{"compound": "CsGdCdSe3", "space_group": "Cmcm", "method": "r2SCAN+rVV10", "rms displacement at 298 K (Cd, a) [Å]": 0.113, "rms displacement at 298 K (Cd, b) [Å]": 0.143, "rms displacement at 298 K (Cd, c) [Å]": 0.104, "rms displacement at 298 K (Se, a) [Å]": 0.106, "rms displacement at 298 K (Se, b) [Å]": 0.118, "rms displacement at 298 K (Se, c) [Å]": 0.107}
{"compound": "Ba4Bi2O", "space_group": "I4mm", "method": "r2SCAN and r2SCAN+rVV10", "static dielectric constant": 22.3}